- Cs₂ThSnTe₄ (P2/m, monoclinic): r2SCAN+rVV10 mean energy of the filled tin 5s states measured from the valence band edge -5.46 eV, Sn 5p PDOS per atom integrated over occupied states 1.8, Te 5s PDOS per atom integrated over occupied states 1.7, mean energy of the filled tellurium 5s states measured from the valence band edge -10.51 eV, Te 5p PDOS per atom integrated over occupied states 4.7, mean energy of the filled tellurium 5p states measured from the valence band edge -1.93 eV
- HfTe6Cl6 (Pbcm): r2SCAN+rVV10 mean energy of the filled chlorine 3p states measured from the valence band edge -2.77 eV